Calculated properties

- 4H-SiC, Se_{C}, 4H polytype, charge +1, spin 1/2, on the hexagonal site of C, about Cs symmetry, nucleus: C with 4 Si at 1.87 to 1.89 Å, 3.17 Å from the atom with the most spin: PBEsol on HSE06 geometries (remark: rough, as it's sensitive to the k-mesh) ¹³C isotropic hyperfine parameter a_iso 18.7 MHz, dipolar part of the ¹³C hyperfine interaction, (A∥ − A_iso)/2 1.23 MHz